{"formula": "LiFeTi2O6", "sg": "R3", "xc": "r2SCAN+U", "calculated band gap Eg [eV]": 2.69}
{"formula": "Ti2SeS3", "sg": "C2/m", "xc": "r2SCAN+rVV10", "cell volume per atom [A^3/atom]": 20.1}
{"formula": "YCu3Ga2", "sg": "P6/mmm, hexagonal", "xc": "r2SCAN, from the optical spectrum", "ωp,intra [eV]": 5.35}
{"formula": "V3Ru5CuGe", "sg": "R3m, rhombohedral", "xc": "DFT (r2SCAN)", "cell volume per atom [A^3/atom]": 13.2}